Calculated properties

According to DFT-r2SCAN, the (01-11) facet of zinc cobalt tungsten nitride (Zn17CoW18N36) in P-3m1 (remark: perhaps lowered by a distortion) has a surface energy of 2.29 J/m². At the r²SCANh level, PbMg28Cd2ZnO32 in I4/mmm shows a heat of formation of -2.69 eV per atom. At the r²SCAN+rVV10 level, a Vac_I⁰ center in lanthanum gold iodide (LaAuI) in P-3m1 shows a total magnetic moment change ΔM upon vacancy formation of 0.00 μ_B. At the r²SCAN+rVV10 level, potassium copper telluride (KCuTe2) in P21/c shows a volume of 32.1 A^3/atom. At the DFT-r2SCAN level, magnesium vanadium oxide (MgV2O4) in I41/amd shows a magnetization of 0.00 T and an E(lowest non-FM order) − E(FM) of -33 meV per magnetic atom. At the r²SCAN+rVV10 level, CaTeO3 in P21 shows a heat of formation of -2.18 eV per atom. Measurements on CaTeO3 (phase not stated) find a formation enthalpy of -1123 kJ/mol. At the DFT-r2SCAN level, strontium copper silicide (Sr2CuSi3) in Fmmm shows a modulus of elasticity in shear of 54 GPa and an elastic modulus of 128 GPa. At the r²SCAN+rVV10 level, HfTiSe4 in P2/m shows a heat of formation of -1.41 eV per atom.